Simulation summary

Within r2SCAN ΔSCF on r2SCAN+rVV10 geometries, a P atom (bonded to 3 H, and to Ta of the surface) of intact adsorbed PH3 on clean, distorted cubic TaN(100) surface (at a coverage of 0.65/nm²) (remark: not checked against measurements; the thin slab distorts; the surface is metastable, as it has a lower form; the slab is probably too thin, so it may be 0.4 eV off) is found to have a work-function-corrected P 2p3/2 binding energy shift vs. P with 3 bonded H neighbours in PH3 vapour (Φ of the adsorbate-free surface added) of -1.91 eV, a P 2p3/2 binding-energy shift excluding final-state relaxation, with the pre-adsorption surface work function added (reference: P bonded to 3 H in gas-phase PH3) of 1.39 eV and a core-hole screening part of ΔEB(P 2p3/2) relative to P coordinated by 3 H in PH3(g), with the adsorbate-free work function Φ added of -3.30 eV. A P atom (bonded to 3 Ru of the surface) of reacted PCl3 (split into P (on Ru) and 3 × Cl (on Ru)) on pristine ruthenium (0001) substrate (at a coverage of 0.99/nm²) was studied in r2SCAN ΔSCF on r2SCAN+rVV10 geometries (remark: not checked against measurements; other products may be lower), where its work-function-corrected P 2p3/2 binding energy shift vs. P with 3 bonded Cl neighbours in PCl3 vapour (Φ of the adsorbate-free surface added) equals -6.64 eV, its P 2p3/2 binding-energy shift excluding final-state relaxation, with the pre-adsorption surface work function added (reference: P bonded to 3 Cl in gas-phase PCl3) equals -2.75 eV and its core-hole screening part of ΔEB(P 2p3/2) relative to P coordinated by 3 Cl in PCl3(g), with the adsorbate-free work function Φ added equals -3.89 eV. A P atom (in C4H10O3P; bonded to 3 O and C) of reacted BuPO3H2 (split into C4H10O3P (on Hf) and H (on O)) on hydroxylated monoclinic HfO2(-111), with 2.3 terminal OH and 2.3 bridging OH per nm² (coverage 0.76 per nm²) was studied in PBEsol ΔSCF on r2SCAN+rVV10 geometries (remark: not checked against measurements; other products may be lower), where its core-level P 2p3/2 binding-energy shift (relative to P bonded to 3 O and C in gaseous BuPO3H2) equals -0.95 eV. Within HSE06 ΔSCF on r2SCAN+rVV10 geometries, a P atom (in Cl2P; bonded to 2 Cl, and to O of the surface) of reacted PCl3 (split into Cl2P (on O) and HCl (with H from the slab, with no bond to the surface)) on hydroxylated α-Al2O3(0001), with 15.3 bridging OH per nm² (coverage 0.73 per nm²) (remark: not checked against measurements; other products may be lower) is found to have a XPS chemical shift of P 2p3/2 vs. P bonded to 3 Cl in PCl3(g) of -2.65 eV.